Computed values

Calculations on Cs2CuC2O6 (Fdd2) with r2SCAN shifted to the HSE06 gap yield a photon energy at which the direct absorption coefficient reaches 1 μm⁻¹ of 3.68 eV, a theoretical absorption onset relative to the band gap of 0.06 eV, a photon energy at which the direct absorption coefficient reaches 10 μm⁻¹ of 3.68 eV, a direct optical absorption coefficient α at λ = 589 nm of 0.00 per μm and a limiting efficiency of a 0.5-micrometre-thick solar cell based on the direct absorption spectrum of 0.5 %.
Calculations on C13H13NOS (Pc) with r2SCAN+rVV10 shifted to the HSE06 gap yield a photon energy at which the direct absorption coefficient reaches 1 μm⁻¹ of 4.42 eV, a theoretical absorption onset relative to the band gap of 0.09 eV, a photon energy at which the direct absorption coefficient reaches 10 μm⁻¹ of 4.63 eV, a direct optical absorption coefficient α at λ = 589 nm of 0.00 per μm and a limiting efficiency of a 0.5-micrometre-thick solar cell based on the direct absorption spectrum of 0.0 %.
With r2SCAN+rVV10 shifted to the HSE06 gap, we obtain for C7H3BrFNO3 (P21) a photon energy at which the direct absorption coefficient reaches 1 μm⁻¹ of 3.56 eV, a theoretical absorption onset relative to the band gap of 0.01 eV, a photon energy at which the direct absorption coefficient reaches 10 μm⁻¹ of 3.79 eV, a direct optical absorption coefficient α at λ = 589 nm of 0.00 per μm and a limiting efficiency of a 0.5-micrometre-thick solar cell based on the direct absorption spectrum of 1.0 %.
Calculations on C10H12CuN8S2 (P21/c) with r2SCAN+rVV10 shifted to the HSE06 gap yield a photon energy at which the direct absorption coefficient reaches 1 μm⁻¹ of 3.24 eV, a theoretical absorption onset relative to the band gap of 0.03 eV, a photon energy at which the direct absorption coefficient reaches 10 μm⁻¹ of 3.49 eV, a direct optical absorption coefficient α at λ = 589 nm of 0.00 per μm and a limiting efficiency of a 0.5-micrometre-thick solar cell based on the direct absorption spectrum of 2.1 %.
With r2SCAN shifted to the HSE06 gap, we obtain for BiLi5O5 (C2/m) a photon energy at which the direct absorption coefficient reaches 1 μm⁻¹ of 3.75 eV, a theoretical absorption onset relative to the band gap of 0.71 eV, a photon energy at which the direct absorption coefficient reaches 10 μm⁻¹ of 4.02 eV, a direct optical absorption coefficient α at λ = 589 nm of 0.00 per μm and a limiting efficiency of a 0.5-micrometre-thick solar cell based on the direct absorption spectrum of 0.4 %.
Calculations on HfCaTlF7 (Cmcm) with r2SCAN shifted to the HSE06 gap yield a photon energy at which the direct absorption coefficient reaches 1 μm⁻¹ of 6.85 eV, a theoretical absorption onset relative to the band gap of 0.15 eV, a photon energy at which the direct absorption coefficient reaches 10 μm⁻¹ of 6.97 eV, a direct optical absorption coefficient α at λ = 589 nm of 0.00 per μm and a limiting efficiency of a 0.5-micrometre-thick solar cell based on the direct absorption spectrum of 0.0 %.
With r2SCAN shifted to the HSE06 gap, we obtain for K2AlF5·H2O (Cmcm) a photon energy at which the direct absorption coefficient reaches 1 μm⁻¹ of 8.78 eV, a theoretical absorption onset relative to the band gap of 0.42 eV, a photon energy at which the direct absorption coefficient reaches 10 μm⁻¹ of 9.96 eV, a direct optical absorption coefficient α at λ = 589 nm of 0.00 per μm and a limiting efficiency of a 0.5-micrometre-thick solar cell based on the direct absorption spectrum of 0.0 %.
With r2SCAN shifted to the HSE06 gap, we obtain for Na7O2At3 (I4/mmm) a photon energy at which the direct absorption coefficient reaches 1 μm⁻¹ of 2.87 eV, a theoretical absorption onset relative to the band gap of 0.05 eV, a photon energy at which the direct absorption coefficient reaches 10 μm⁻¹ of 4.53 eV, a direct optical absorption coefficient α at λ = 589 nm of 0.00 per μm and a limiting efficiency of a 0.5-micrometre-thick solar cell based on the direct absorption spectrum of 6.0 %.